First-principles data

- bare monoclinic HfO2(-111), surface O atom (bonded to 3 Hf, and to Zr of the adsorbate; 0.5 Å below the adsorbate-free surface's top heavy atom; one of 2 alike) beside the adsorbed product of the step Zr(NMe2)4 → Zr(NMe2)3* + NMe2*, coverage 0.76 per nm²: r2SCAN on r2SCAN+rVV10 geometries (remark: the product may have lower forms) Bader charge of O (ground state) -1.37 e, Bader charge of O (with the core hole, counting its charge) -0.84 e
- reaction H2O* + Cl* → HCl* + OH* on Al/Cu-terminated η2-CuAl(001) (axes b < c < a): harmonic transition-state theory on optB88-vdW//rev-vdW-DF2 (remark: the same calculation in rev-vdW-DF2 missed its lab check on barriers; a lower minimum lies just before the saddle) log10 of the forward rate constant in s⁻¹ (200 °C, per site at unit coverages) 5.0, log10 of the forward rate constant in s⁻¹ (300 °C, per site at unit coverages) 6.6, log10 of the forward rate constant in s⁻¹ (400 °C, per site at unit coverages) 7.8
- 4H-SiC in P63mc, Mg on Si's site, 4H polytype, charge 0, C3v symmetry, local vibrational mode: the highest of 3, mostly of atoms other than the defect's Mg, in a phonon gap: PBEsol at r2SCAN's lattice (remark: its lab check passed, but had no case like this) harmonic wavenumber (96-site cell, one k-point) 671 cm-1
- clean rutile GeO2(110) surface, etch step CH3Cl(g) → CH3 (on 1 O) + Cl (on 1 Ge) (CH3Cl breaking its C-Cl bond), lateral cell size: 1.07 nm²: rev-vdW-DF2//r2SCAN+rVV10 (remark: not checked against measurements; sensitive to the slab's thickness) adsorption energy before reaction (negative if bound) -0.71 eV, reaction energy (from the separated reactants to the product) -1.41 eV
- alpha-Al2O3 in R-3c, No. 167, Ta on the Al site (Ta_Al), neutral defect with 2 unpaired electrons, concentration 1 × 10²⁰ cm⁻³: HSE06 (partly with r2SCAN force constants) + T-matrix and Boltzmann transport (remark: the same calculation in r2SCAN missed its lab check; leaves out scattering by the defect's spin or reorientation; may not be converged in the phonon mesh; the force constants are rough) lattice thermal conductivity at 300 K (perpendicular to c) 23.6 W/(m K), lattice thermal conductivity at 300 K (along c) 24.3 W/(m K)
- decomposition of adsorbed HfI4 to adsorbed HfI3 and adsorbed I on silicon-terminated HfSi(210) (indexed with b < c < a): rev-vdW-DF2 (remark: this method missed its lab check) activation barrier from the adsorbed reactant 0.17 eV, energy of the transition state relative to the gas-phase reactant -3.25 eV
- tetragonal ZrSiO4 in I41/amd, No. 141, P on the Si site complexed with F on the O site (P_Si–F_O), charge +1, spin 1/2, about Cs symmetry, nucleus: F with 2 Zr at 2.09 to 2.23 Å and 1 O at 2.40 Å, part of the defect, 2.65 Å from the atom with the most spin: DD-PBE0 on HSE06 geometries (remark: this charge is never the stable one) isotropic ¹⁹F hyperfine coupling a -0.19 MHz, axial ¹⁹F hyperfine coupling b (A∥ = a + 2b) 2.26 MHz, net spin on the atom (in its Voronoi cell) 0.000 electrons
- O interstitial in amorphous InGaZnO4 (cooling rate 3 K/ps), at a site where it rests at charge 0 as a peroxide ion, with O bonded to In at 2.19 Å, In at 2.22 Å, Zn at 2.26 Å, and O bonded to Ga at 2.10 Å, Zn at 2.11 Å: r2SCAN meta-GGA (remark: a learned potential made the glass; not checked against measurements, and a related check on crystals missed; a single hole may be bound too weakly; one site in one model) transition level below conduction band (0/-1) 0.92 eV, transition level above valence band (0/-1) 0.64 eV
- bare Mo(110) surface, band of the antisymmetric N-C stretch of CH3 bonded to N (mixed with the rock of CH3 bonded to N; one mode per cell) at the reacting site before the step NMe2* → NMe* + CH3* (earlier: NMe2 is adsorbed alone), slab model with a cell area of 1.1 nm²: GGA-PBEsol mean length of the stretching bonds 1.464 Å
- InGaZnO4 (space group R3m) doped with 1.4×10²¹ cm⁻³ Ce on 11.1% of the Zn sites, layered Ga/Zn ordering, periodically repeated neutral impurities, r2SCAN lattice of the pure host crystal, spin-orbit coupling not included: TASK on r2SCAN geometries (remark: not checked against measurements) magnetic moment per dopant 0.94 μB, magnetic moment on Ce 0.88 μB, magnetic moment on Ce's neighbors -0.04 μB
- cubic Sc2O3 in Ia-3, Ir on Sc's site, on the 8a site with 6 O neighbours at a mean 2.12 Å: HSE06 hybrid DFT (remark: a further charge may be stable) highest stable charge 3 e, lowest stable charge -4 e
- aqueous-phase reaction Ga(OH)2(H2O)-NHGa(OH)2(H2O) + H2O2 breaking the Ga-N bond but not the O-O bond of H2O2 (cluster model of GaN), 3 additional explicit water molecules, 1 M etchant, pathway in which the metal first binds the incoming group: ωB97M-V/C-PCM//B3LYP-D4 (remark: this method missed its lab check; the metal has fewer neighbors than in many solids, so may react far more easily than its film; the metal may hold too few waters; ωB97M-V's barriers on metals are below measured ones; forms with a further bridge, which can be much lower, were left out) Gibbs energy barrier at 25 °C (largest rise from the reactants or any minimum reached first) 75.5 kJ/mol, log10 of the Eyring rate per bond in s⁻¹ (25 °C, 1 mol/L of etchant) -0.4
- gas-phase ligand exchange TiH2CpCl + SiH4 → TiH3Cp + SiH3Cl: PW6B95-D3(BJ)//ωB97X-D3(BJ) (remark: not checked against measurements) reaction enthalpy at 298 K 132.6 kJ/mol
- H-terminated Ge(100)-(2×1) (one H per dimer atom), etch step (*Ge)2(*GeH)GeF + HF(g) → (*Ge)2GeF2 + *GeH2 (HF breaking the Ge-Ge dimer bond), lateral cell size: 1.28 nm²: RPBE//r2SCAN+rVV10 (remark: r2SCAN+rVV10 missed its lab check on barriers) activation barrier (from the adsorbed state) 1.38 eV
- zinc blende ZnTe, Cl on the Te site (Cl_Te), q = +1, C3v: PBEsol at r2SCAN's lattice mean distance from Cl to 3 Zn neighbours (for the defect's Cl, 64-site cell, one k-point) 2.584 Å
- CH3CCH* dissociation to CH3CC* + H* on the CoSi2(110) surface exposing both Co and Si: RPBE//rev-vdW-DF2 (remark: not checked against measurements) reaction energy (each species adsorbed separately) 0.95 eV
- gas-phase formation of TaH(CH3)2Cl2 and GeH3CH3 from Ta(CH3)3Cl2 and GeH4 via ligand exchange: PW6B95-D3(BJ)//ωB97X-D3(BJ) (remark: not checked against measurements) activation enthalpy at 298 K (from separated reactants, singlet path) 133.7 kJ/mol
- tetragonal SrTiO3 in I4/mcm, No. 140, Nb on the Ti site complexed with Al on the Ti site (Nb_Ti–Al_Ti), charge 0, atom: Al with 6 O at 1.92 to 1.93 Å, part of the defect: r2SCAN ΔSCF (remark: such values missed their lab check, which had only other elements) core-level Al 2p binding-energy shift (relative to Al on Ti's site at charge -1) 0.01 eV, initial-state part of the Al 2p shift (relative to Al on Ti's site at charge -1) -0.01 eV, final-state (screening) part of the Al 2p shift (relative to Al on Ti's site at charge -1) 0.02 eV
- a single Cu adatom on Pt(100): transition-state theory on RPBE with r2SCAN+rVV10's prefactor (remark: the same calculation in r2SCAN+rVV10 missed its lab check on barriers) rate per path of hopping in the easiest direction (25 °C) 17 s⁻¹, rate per path of hopping in the easiest direction (100 °C) 3200 s⁻¹, rate per path of hopping in the easiest direction (250 °C) 1.3e+06 s⁻¹, rate per path of hopping in the easiest direction (400 °C) 3.6e+07 s⁻¹
- reaction Al(CH3CH(CH2)CH3)(CH3)* → Al(CH3CH(CH2)CH3)* + CH3* on Al-terminated D023-ZrAl3(110): RPBE//rev-vdW-DF2 (remark: this method puts whole depositions too far uphill) reaction energy (each species adsorbed separately) -0.22 eV
- amorphous 2:1:3 indium-gallium-zinc oxide, O atom (bonded to 1 In, 1 Ga and 2 Zn; 3.12 Å from the defect) at an O vacancy holding one H (charge -1; as H on metal; the missing O was bonded to 2 In and 2 Zn; nearest metals In at 2.2 Å, In at 2.3 Å, Zn at 2.4 Å, Ga at 2.9 Å and Zn at 3.0 Å): HSE06 on r2SCAN geometries (remark: such values missed their lab check; a learned potential made the glass; it may ionize in a larger cell; metals trap two of the electrons, and in HSE06 such forms are almost never as stable as charge +1) quadrupole coupling C_Q of ¹⁷O 3.22 MHz
- amorphous HfO2 on amorphous In3GaZn2O8, O atom (bonded to 1 H at 0.96 Å, 1 Zn at 2.04 Å, 1 Hf at 2.16 Å and 1 In at 2.28 Å; bonded to the added H; 1.2 Å into the amorphous In3GaZn2O8 from the interface) at an O vacancy with added NH (charge +2; 0.4 Å into the amorphous In3GaZn2O8 from the interface) in a stack: PBEsol ΔSCF on HSE06 geometries (remark: atoms' shifts narrowly missed their lab check; one small model of the interface; includes a wider rearrangement of the stack; the passivant doesn't stay bonded at the defect; a lower structure may be missing) core-level O 1s binding-energy shift (relative to the mean line inside the amorphous In3GaZn2O8 without the defect) 1.67 eV, initial-state part of the O 1s shift (relative to the mean line inside the amorphous In3GaZn2O8 without the defect) 0.85 eV, final-state (screening) part of the O 1s shift (relative to the mean line inside the amorphous In3GaZn2O8 without the defect) 0.82 eV
- hexagonal Ti2AlC in P63/mmc, No. 194, Rh on the C site (Rh_C): r2SCAN meta-GGA Bader charge of Rh -2.33 e, magnetic moment of Rh 0 μB, relaxation volume 18.7 Å³, shortest Rh-Ti distance 2.22 Å, shortest Rh-Al distance 2.71 Å
- a C dangling bond (backed by three Si) near the interface of SiO2 on the polar faces of 4H-SiC (model 3), 0.8 Å into the 4H-SiC from interface 2, the C face, (000-1), of 4H-SiC against SiO2, total charge +1, reaction: C-H + H in a bond of the channel → bare C + H2: HISS (remark: one path at one site in one model; the bonds that change differ from those named; the same calculation in HSE06 missed its lab check) energy of the initial state relative to the neutral dangling bond alone, H2 in the gas and a hole at the valence edge of 4H-SiC -2.18 eV, energy of the transition state relative to the neutral dangling bond alone, H2 in the gas and a hole at the valence edge of 4H-SiC 0.40 eV, energy of the final state relative to the neutral dangling bond alone, H2 in the gas and a hole at the valence edge of 4H-SiC 0.22 eV
- isolated In atom adsorbed on Si(111) capped by a full monolayer of CH3, one per top Si atom, adsorbed without reacting with the surface: HSE06+D3(BJ)//r2SCAN+rVV10 (remark: the same calculation in r2SCAN+rVV10 missed its lab check) binding energy against the free atom (positive if bound) 0.39 eV
- orthorhombic YF3, P interstitial (P_i), under the most favourable growth conditions for the dopant, Δμ_P = 0 eV relative to the elemental phase: r2SCAN with HSE06 band edges (remark: a lower state may be missing; not checked against measurements) formation energy with Fermi level at valence band top (charge -4) 37.32 eV, formation energy with Fermi level in mid gap 6.27 eV
- zinc blende AlAs in F-43m, No. 216, Mn on the Al site (Mn_Al), lowest-energy configuration for each charge state: r2SCAN meta-GGA (remark: not checked against measurements) relaxation volume (charge +1, Fermi level at the valence band top) 1.1 Å³, relaxation volume (charge +1, Fermi level at the conduction band bottom) -2.1 Å³, slope of the formation energy with tensile biaxial strain in the (001) plane (charge +1, Fermi level at the valence band top) -5 meV/%, slope of the formation energy with tensile strain under uniaxial stress along [110] (charge +1, Fermi level at the valence band top, minimum over orientations) -3 meV/%, slope of the formation energy with tensile strain under uniaxial stress along [110] (charge +1, Fermi level at the valence band top, maximum over orientations) -3 meV/%
- Ge(OGeH3)3-GeH3 + HF2⁻ in water, Ge-Ge bond cleavage (cluster model of native-oxide-capped germanium), 3 extra explicit H2O, [etchant] = 1 M, associative pathway: PBE0-D3(BJ)/SMD//B3LYP-D4 (remark: this method missed its lab check; rough, as its top isn't a saddle; ωB97M-V's barriers for Ge and SiGe are far above those from measured etch rates) Gibbs energy barrier at 25 °C (largest rise from the reactants or any minimum reached first) 146.5 kJ/mol, log10 of the Eyring rate per bond in s⁻¹ (25 °C, 1 mol/L of etchant) -12.9
- substitutional H at a site 4.6 Å below the Ru(10-10) surface, H against the vacancy wall, formation of the vacancy counted: RPBE on rescaled rev-vdW-DF2 geometries (remark: the same calculation in rev-vdW-DF2 missed its lab check on pure metals) substitution energy (H taken from gaseous ½ H2, Ru returned to solid Ru) 2.46 eV
- an extra B atom in amorphous TiN, relaxed from the largest voids, mean over sites: r2SCAN meta-GGA (remark: this method missed its lab check; a learned potential made the glass; some hops don't start from their lowest state; an estimate, as the glass settled further at some sites; single hops understate the barrier to diffusion) solution energy at the easiest hop's saddle (against bulk B) 1.68 eV
- (110) SrTiO3/SrHfO3 perovskite SL, 2 cation layers alternating with 2, unstressed Pc phase: r2SCAN+rVV10 (remark: not checked against measurements) effective coordination number of Ti 5.5, largest displacement of Ti from its ideal site 0.15 Å, mean bond length of Hf 2.061 Å, shortest bond of Hf 2.043 Å, effective coordination number of Hf 6, largest displacement of Hf from its ideal site 0.05 Å
- O adsorbed on clean Ir(100), coverage 13.6 nm⁻², in-plane supercell area: 1.18 nm2: r2SCAN+rVV10 mean Bader charge before the modification (surface Ir bonded to 2 O of the added atoms) -0.06 e, mean Bader charge after the modification (surface Ir bonded to 2 O of the added atoms) 0.71 e, mean length of the intact back bonds to Ir before the modification (surface Ir bonded to 2 O of the added atoms) 2.673 Å, mean length of the intact back bonds to Ir after the modification (surface Ir bonded to 2 O of the added atoms) 2.717 Å